Relaxed structures from a DFT study of In on Ga's site at the Ga core of the perfect 60° dislocation in GaP (F-43m)

They can include metastable forms and reference structures, such as a clean host or a free molecule. Learned potentials proposed many of the starting structures, and made any amorphous part.

The defect in the dipole's cell (Ga287InP288, charge -2), relaxed in r2SCAN:
576
Lattice="18.2202 -18.9769 -0.8794 21.7806 18.9769 0.4988 0 0 15.4207" pbc="T T T"
P 23.845 -0.407 -0.216
P 22.099 -3.566 -0.007
Ga 17.614 -2.771 -0.014
Ga 24.312 -2.753 -0.006
P 20.061 -6.727 0.143
Ga 22.279 -5.933 0.123
P 15.465 -3.612 0.068
P 29.266 -3.326 0.063
P 19.857 -16.209 0.179
Ga 15.492 -15.428 0.234
Ga 22.143 -15.412 0.183
P 22.299 -13.039 0.213
Ga 17.857 -12.257 0.24
Ga 24.573 -12.276 0.232
P 17.901 -9.894 0.242
P 24.623 -9.879 0.212
Ga 20.116 -9.093 0.201
P 26.886 -6.64 0.189
Ga 15.631 -5.96 0.201
Ga 29.16 -5.763 0.23
P 15.644 -13.067 0.297
Ga 26.88 -9.064 0.251
P 10.662 -0.665 0.268
Ga 13.52 -9.131 0.357
P 13.467 -6.801 0.359
Ga 11.185 -2.935 0.383
Ga 31.682 -2.64 0.416
P 11.326 -9.907 0.481
Ga 9.106 -6.141 0.587
P 38.92 -0.423 0.594
P 32.273 -0.317 0.618
Ga 34.577 0.412 0.619
P 6.884 -6.795 0.694
P 9.096 -3.851 0.705
Ga 4.989 -2.749 0.839
P 35.054 2.752 0.793
Ga 33.114 6.754 0.922
P 5.531 -0.43 1.03
Ga 7.877 0.296 1.041
Ga 1.19 0.421 0.988
Ga 30.906 3.792 0.974
P 30.893 6.094 1.03
P 8.491 2.63 1.105
Ga 28.667 9.865 1.13
P 28.741 3.038 1.206
Ga 10.911 3.319 1.231
P 10.881 5.775 1.212
Ga 26.505 6.788 1.248
P 13.136 9.082 1.23
P 26.46 9.121 1.241
P 24.336 5.945 1.332
Ga 13.127 6.659 1.284
P 19.874 9.074 1.334
Ga 15.394 9.871 1.296
Ga 22.09 9.882 1.315
P 22.15 12.245 1.334
P 15.462 12.26 1.288
Ga 17.732 13.032 1.337
Ga 24.362 13.073 1.299
P 15.62 2.724 1.416
Ga 24.478 3.592 1.412
P 17.693 5.908 1.365
Ga 19.912 6.707 1.368
P 17.939 15.398 1.382
P 24.541 15.428 1.37
Ga 20.22 16.211 1.401
P 13.858 -0.517 1.497
P 22.32 2.749 1.478
Ga 17.837 3.537 1.45
Ga 16.007 0.364 1.597
P 20.529 -0.422 1.689
P 27.123 -0.224 1.708
Ga 22.707 0.401 1.686
P 18.751 -3.576 1.935
Ga 20.939 -2.77 1.903
P 25.463 -3.543 1.977
Ga 14.343 -2.817 1.976
Ga 29.091 0.884 1.98
P 16.546 -16.234 2.146
Ga 18.786 -15.41 2.116
Ga 21.188 -12.252 2.142
P 21.236 -9.882 2.131
Ga 23.475 -9.099 2.13
P 16.741 -6.748 2.129
P 23.433 -6.725 2.068
Ga 18.931 -5.936 2.064
Ga 25.667 -5.908 2.093
In 27.875 -2.656 2.067
P 18.949 -13.046 2.159
Ga 14.586 -12.255 2.242
P 27.999 -9.913 2.198
Ga 16.802 -9.102 2.176
P 30.276 -6.617 2.208
P 14.608 -9.912 2.27
Ga 12.368 -6.042 2.303
Ga 32.572 -5.896 2.33
P 12.254 -3.721 2.289
Ga 10.222 -9.174 2.433
P 32.749 -3.519 2.363
Ga 35.09 -2.76 2.437
P 10.199 -6.866 2.488
P 35.641 -0.43 2.513
Ga 37.902 0.396 2.531
Ga 5.845 -5.972 2.643
Ga 31.395 0.652 2.611
P 5.935 -3.633 2.741
Ga 8.146 -2.975 2.671
Ga 34.082 3.621 2.75
P 34.166 5.955 2.83
P 2.22 -0.395 2.916
P 31.885 2.938 2.877
P 8.766 -0.708 2.995
Ga 4.508 0.412 2.953
P 5.014 2.752 2.989
Ga 7.365 3.475 3.026
P 7.466 5.873 3.047
Ga 29.798 6.811 2.992
P 29.77 9.126 3.036
Ga 9.751 6.631 3.119
Ga 12.013 9.929 3.138
P 12.17 2.609 3.197
Ga 27.692 3.711 3.232
P 14.303 5.884 3.235
P 27.608 6.041 3.163
P 16.521 9.073 3.236
P 23.183 9.089 3.235
Ga 25.374 9.919 3.169
P 25.411 12.26 3.209
Ga 12.618 0.237 3.316
Ga 14.407 3.493 3.303
P 21.035 5.917 3.3
Ga 16.543 6.692 3.278
Ga 23.229 6.731 3.261
Ga 18.762 9.864 3.259
P 18.83 12.234 3.266
Ga 21.069 13.042 3.268
P 21.273 15.405 3.323
Ga 23.516 16.243 3.311
P 19 2.745 3.4
P 25.574 2.809 3.354
Ga 21.193 3.554 3.388
P 17.186 -0.431 3.569
Ga 19.361 0.389 3.573
P 23.861 -0.408 3.657
Ga 26.009 0.486 3.661
Ga 17.612 -2.773 3.841
P 15.463 -3.614 3.922
P 22.097 -3.567 3.868
Ga 24.309 -2.755 3.884
P 19.859 -16.209 4.037
Ga 22.144 -15.413 4.04
P 20.061 -6.727 4
P 26.887 -6.641 4.046
Ga 22.279 -5.934 3.982
Ga 15.5 -15.429 4.09
P 22.3 -13.04 4.069
Ga 17.86 -12.257 4.096
Ga 24.573 -12.276 4.089
P 17.902 -9.894 4.098
P 24.623 -9.88 4.068
Ga 20.116 -9.093 4.057
Ga 26.879 -9.063 4.107
Ga 15.629 -5.962 4.056
Ga 29.165 -5.769 4.132
P 29.277 -3.334 4.148
P 10.662 -0.664 4.121
P 15.649 -13.067 4.153
Ga 13.515 -9.136 4.213
P 13.465 -6.804 4.214
Ga 11.185 -2.934 4.238
P 11.321 -9.917 4.337
Ga 31.709 -2.661 4.309
Ga 9.106 -6.138 4.441
P 32.396 -0.371 4.419
P 6.883 -6.788 4.547
P 38.924 -0.422 4.462
Ga 34.65 0.398 4.455
P 9.097 -3.849 4.559
Ga 4.987 -2.75 4.693
P 35.068 2.747 4.651
Ga 33.099 6.74 4.783
P 5.526 -0.43 4.885
Ga 7.873 0.296 4.896
Ga 1.191 0.422 4.85
Ga 30.859 3.752 4.859
P 30.88 6.066 4.892
P 8.49 2.63 4.96
Ga 28.665 9.873 4.982
Ga 10.911 3.319 5.086
P 10.88 5.775 5.067
Ga 13.127 6.659 5.139
Ga 26.487 6.824 5.078
P 13.135 9.083 5.089
P 26.452 9.147 5.08
P 28.738 2.903 5.155
P 17.694 5.91 5.22
P 24.331 5.947 5.184
Ga 19.914 6.707 5.222
P 19.875 9.075 5.188
Ga 15.393 9.871 5.155
Ga 22.092 9.883 5.168
P 22.149 12.246 5.188
P 15.461 12.259 5.15
Ga 17.731 13.031 5.196
Ga 24.363 13.07 5.152
P 17.939 15.397 5.245
P 24.539 15.426 5.224
P 15.621 2.724 5.27
P 22.313 2.751 5.33
Ga 17.838 3.538 5.303
Ga 24.475 3.59 5.277
Ga 20.22 16.213 5.259
P 13.861 -0.515 5.353
P 20.509 -0.425 5.536
Ga 16.01 0.365 5.452
Ga 22.68 0.399 5.531
P 27.203 -0.341 5.602
P 18.743 -3.578 5.793
P 25.575 -3.514 5.836
Ga 14.344 -2.815 5.832
Ga 20.928 -2.772 5.764
P 23.445 -6.711 5.923
Ga 18.928 -5.938 5.92
Ga 27.842 -2.63 5.916
P 16.548 -16.235 6.005
Ga 18.787 -15.41 5.974
P 18.952 -13.045 6.016
Ga 21.19 -12.248 5.998
P 21.24 -9.878 5.986
Ga 16.801 -9.102 6.031
Ga 23.481 -9.089 5.985
P 16.739 -6.749 5.984
Ga 25.682 -5.888 5.951
Ga 14.587 -12.254 6.095
P 14.609 -9.912 6.125
P 27.999 -9.914 6.054
P 30.282 -6.631 6.085
P 12.255 -3.719 6.144
Ga 12.369 -6.039 6.158
Ga 32.575 -5.895 6.198
P 32.765 -3.52 6.248
Ga 10.222 -9.168 6.286
P 10.201 -6.861 6.342
Ga 35.097 -2.757 6.303
Ga 31.459 0.587 6.34
Ga 29.107 0.779 6.275
P 35.637 -0.428 6.393
Ga 37.896 0.394 6.401
Ga 5.845 -5.971 6.499
Ga 8.146 -2.974 6.526
P 5.935 -3.632 6.596
Ga 34.075 3.618 6.605
P 31.897 2.903 6.725
P 34.171 5.953 6.683
P 8.765 -0.707 6.849
P 2.219 -0.396 6.777
Ga 4.507 0.411 6.811
P 5.014 2.751 6.846
Ga 29.784 6.827 6.835
Ga 7.365 3.475 6.882
P 7.466 5.873 6.904
P 29.77 9.14 6.887
Ga 27.652 3.821 7.004
P 27.572 6.126 6.998
Ga 9.751 6.631 6.974
Ga 12.015 9.921 7.004
Ga 25.375 9.917 7.027
P 12.171 2.61 7.052
P 14.303 5.884 7.09
Ga 16.544 6.691 7.134
Ga 23.231 6.735 7.112
P 16.522 9.073 7.093
P 23.183 9.092 7.09
Ga 18.763 9.864 7.114
P 18.831 12.234 7.124
P 25.412 12.259 7.065
Ga 21.07 13.042 7.124
Ga 12.619 0.238 7.17
P 25.587 2.778 7.187
Ga 14.408 3.493 7.158
Ga 21.19 3.553 7.241
P 21.037 5.918 7.155
P 21.272 15.405 7.181
Ga 23.516 16.242 7.167
P 18.998 2.745 7.256
P 17.187 -0.43 7.426
Ga 19.363 0.39 7.431
P 23.799 -0.418 7.495
Ga 25.96 0.407 7.453
P 22.111 -3.571 7.713
Ga 17.611 -2.772 7.699
Ga 24.329 -2.751 7.717
Ga 22.279 -5.935 7.835
P 15.463 -3.612 7.779
P 19.858 -16.21 7.895
Ga 15.494 -15.431 7.946
Ga 22.144 -15.413 7.897
P 22.3 -13.039 7.925
Ga 24.573 -12.275 7.944
P 24.624 -9.878 7.923
Ga 20.116 -9.093 7.912
P 20.061 -6.728 7.854
P 26.884 -6.641 7.901
Ga 15.631 -5.96 7.912
P 29.185 -3.272 7.897
P 15.648 -13.069 8.008
Ga 17.858 -12.257 7.951
P 17.901 -9.895 7.953
Ga 26.879 -9.061 7.963
Ga 29.14 -5.726 7.968
P 10.662 -0.663 7.974
Ga 13.519 -9.13 8.067
P 13.467 -6.8 8.069
Ga 11.185 -2.933 8.092
Ga 31.676 -2.602 8.147
P 11.325 -9.905 8.19
Ga 9.106 -6.138 8.296
P 38.916 -0.422 8.331
P 32.34 -0.316 8.312
Ga 34.599 0.394 8.327
P 6.883 -6.787 8.403
P 9.097 -3.848 8.414
Ga 4.988 -2.75 8.549
P 35.066 2.74 8.503
Ga 33.106 6.756 8.628
P 5.528 -0.43 8.741
Ga 1.187 0.42 8.712
Ga 30.871 3.793 8.674
P 30.886 6.098 8.731
Ga 7.874 0.296 8.752
P 8.491 2.63 8.816
Ga 28.664 9.874 8.838
Ga 29.063 0.831 8.861
P 28.683 3.121 8.937
Ga 10.911 3.319 8.942
P 10.881 5.774 8.923
Ga 26.482 6.83 8.947
P 13.139 9.076 8.948
P 26.45 9.152 8.947
P 24.331 5.943 9.035
Ga 13.129 6.655 8.997
P 19.877 9.074 9.043
Ga 15.396 9.871 9.014
Ga 22.093 9.884 9.023
P 22.151 12.246 9.043
P 15.464 12.259 9.014
Ga 24.365 13.069 9.008
P 15.62 2.723 9.126
Ga 24.475 3.582 9.089
P 17.695 5.909 9.075
Ga 19.914 6.707 9.076
Ga 17.733 13.032 9.055
P 17.94 15.398 9.111
P 24.541 15.425 9.08
Ga 20.219 16.212 9.121
P 13.86 -0.515 9.208
P 22.312 2.751 9.183
Ga 17.837 3.537 9.159
Ga 16.009 0.365 9.307
P 20.512 -0.425 9.4
P 27.132 -0.303 9.433
Ga 22.682 0.399 9.392
P 18.752 -3.577 9.646
Ga 20.941 -2.772 9.612
P 25.572 -3.501 9.685
Ga 14.341 -2.815 9.687
Ga 27.821 -2.584 9.72
Ga 18.783 -15.41 9.83
P 21.241 -9.876 9.841
Ga 23.482 -9.086 9.84
P 16.74 -6.75 9.839
P 23.447 -6.707 9.778
Ga 18.93 -5.937 9.774
Ga 25.683 -5.878 9.802
P 16.543 -16.236 9.861
P 18.951 -13.045 9.871
Ga 14.579 -12.26 9.947
Ga 21.19 -12.247 9.853
P 27.999 -9.913 9.908
Ga 16.8 -9.104 9.885
P 30.273 -6.613 9.918
P 14.607 -9.915 9.979
Ga 12.369 -6.039 10.013
P 12.253 -3.719 9.999
Ga 10.222 -9.168 10.14
Ga 32.565 -5.88 10.05
P 32.731 -3.501 10.091
P 10.2 -6.861 10.197
Ga 35.074 -2.753 10.157
Ga 31.143 0.646 10.169
P 35.602 -0.423 10.261
Ga 37.874 0.395 10.267
Ga 5.846 -5.971 10.355
Ga 8.147 -2.974 10.382
Ga 34.049 3.605 10.439
P 5.936 -3.632 10.452
P 31.858 2.898 10.55
P 34.16 5.945 10.531
P 2.222 -0.398 10.634
P 8.768 -0.707 10.704
Ga 4.509 0.411 10.667
P 5.015 2.751 10.702
Ga 7.365 3.475 10.738
Ga 29.788 6.824 10.686
P 29.769 9.138 10.743
P 7.467 5.874 10.758
Ga 9.752 6.631 10.829
Ga 12.012 9.932 10.85
P 12.171 2.609 10.908
Ga 27.629 3.804 10.862
P 14.306 5.88 10.945
P 27.578 6.115 10.87
P 16.526 9.07 10.949
P 23.184 9.091 10.944
Ga 25.374 9.923 10.889
P 25.412 12.262 10.924
Ga 12.619 0.238 11.026
P 25.558 2.814 11.045
Ga 14.409 3.49 11.014
P 21.035 5.918 11.011
Ga 16.546 6.689 10.989
Ga 23.229 6.733 10.962
Ga 18.766 9.861 10.97
P 18.835 12.231 10.979
Ga 21.074 13.039 10.98
P 21.278 15.402 11.037
Ga 23.521 16.24 11.023
P 18.998 2.745 11.111
Ga 21.189 3.555 11.092
P 17.184 -0.431 11.283
Ga 19.358 0.389 11.287
Ga 25.988 0.483 11.288
P 23.84 -0.4 11.36
Ga 17.61 -2.772 11.549
P 15.462 -3.613 11.632
P 22.118 -3.562 11.568
Ga 24.337 -2.74 11.567
P 19.857 -16.209 11.749
P 20.065 -6.725 11.709
Ga 22.283 -5.929 11.689
P 29.17 -3.28 11.704
Ga 15.483 -15.431 11.795
Ga 22.143 -15.413 11.752
P 22.299 -13.039 11.78
Ga 17.856 -12.257 11.804
Ga 24.572 -12.275 11.799
P 17.902 -9.894 11.808
P 24.623 -9.878 11.777
Ga 20.117 -9.091 11.766
Ga 26.878 -9.063 11.816
P 26.882 -6.642 11.752
Ga 15.629 -5.961 11.766
Ga 29.137 -5.736 11.808
P 10.664 -0.663 11.832
P 15.642 -13.069 11.86
Ga 13.518 -9.132 11.921
P 13.466 -6.802 11.923
Ga 11.185 -2.933 11.949
P 11.324 -9.91 12.044
Ga 31.634 -2.602 11.997
P 32.186 -0.273 12.113
Ga 9.107 -6.137 12.152
P 38.914 -0.423 12.183
Ga 34.512 0.411 12.164
P 6.884 -6.787 12.26
P 9.097 -3.848 12.27
P 35.044 2.746 12.348
Ga 4.99 -2.751 12.405
Ga 30.897 3.785 12.506
Ga 33.108 6.75 12.479
P 5.532 -0.432 12.596
Ga 7.877 0.295 12.607
Ga 1.186 0.421 12.566
P 30.886 6.09 12.585
P 8.492 2.63 12.67
Ga 28.667 9.874 12.694
P 28.725 3.041 12.751
Ga 10.911 3.319 12.797
P 10.881 5.775 12.777
Ga 13.129 6.655 12.848
Ga 26.485 6.834 12.806
P 13.139 9.077 12.793
P 26.452 9.154 12.808
P 17.696 5.907 12.932
P 24.328 5.958 12.894
Ga 19.915 6.705 12.933
P 19.878 9.072 12.9
Ga 15.395 9.872 12.864
Ga 22.095 9.879 12.88
P 22.153 12.242 12.9
P 15.464 12.26 12.858
Ga 17.734 13.031 12.906
Ga 24.366 13.067 12.868
P 24.544 15.423 12.937
P 15.622 2.723 12.983
P 22.306 2.753 13.041
Ga 17.839 3.536 13.016
Ga 24.456 3.606 12.952
P 17.942 15.397 12.953
Ga 20.22 16.211 12.97
P 13.86 -0.516 13.065
Ga 16.009 0.364 13.165
Ga 22.685 0.403 13.241
P 20.514 -0.423 13.253
P 27.148 -0.333 13.273
P 18.746 -3.577 13.497
P 25.576 -3.504 13.542
Ga 14.344 -2.816 13.542
Ga 20.932 -2.771 13.461
Ga 29.064 0.874 13.464
P 23.448 -6.705 13.633
Ga 18.929 -5.937 13.628
Ga 27.844 -2.64 13.559
P 16.534 -16.235 13.711
Ga 18.779 -15.41 13.682
P 18.948 -13.045 13.725
Ga 21.189 -12.247 13.707
P 21.241 -9.875 13.696
Ga 16.801 -9.102 13.74
Ga 23.482 -9.086 13.695
P 16.74 -6.749 13.694
Ga 25.687 -5.885 13.657
Ga 14.586 -12.254 13.803
P 14.608 -9.911 13.834
P 28 -9.913 13.762
P 30.281 -6.628 13.755
Ga 12.369 -6.04 13.868
Ga 32.57 -5.882 13.894
P 12.255 -3.72 13.855
P 32.753 -3.498 13.915
Ga 10.224 -9.171 13.995
Ga 35.086 -2.752 13.997
P 10.2 -6.863 14.053
P 35.569 -0.413 14.086
Ga 37.857 0.397 14.105
Ga 31.357 0.665 14.146
Ga 5.846 -5.974 14.212
Ga 8.147 -2.975 14.238
P 5.936 -3.634 14.309
Ga 34.081 3.623 14.301
P 31.883 2.945 14.417
P 34.166 5.957 14.389
P 2.228 -0.398 14.483
Ga 4.513 0.411 14.519
Ga 29.801 6.819 14.544
P 8.768 -0.708 14.56
P 5.016 2.751 14.555
Ga 7.366 3.475 14.592
P 7.467 5.873 14.612
P 29.772 9.133 14.598
Ga 27.656 3.773 14.707
P 27.597 6.086 14.711
Ga 9.751 6.631 14.684
Ga 12.016 9.923 14.697
P 12.171 2.609 14.763
P 14.303 5.883 14.8
Ga 16.544 6.69 14.843
Ga 23.23 6.734 14.827
P 16.523 9.07 14.801
P 23.184 9.09 14.805
Ga 18.763 9.862 14.824
Ga 25.378 9.914 14.752
P 18.833 12.231 14.832
P 25.413 12.256 14.784
Ga 21.072 13.039 14.834
Ga 12.616 0.237 14.881
P 25.563 2.828 14.888
Ga 14.408 3.492 14.869
P 21.037 5.918 14.87
P 21.276 15.401 14.888
Ga 23.519 16.241 14.876
P 19.001 2.745 14.97
Ga 21.192 3.555 14.955
P 17.189 -0.43 15.139
Ga 19.366 0.39 15.145
Ga 25.974 0.512 15.145
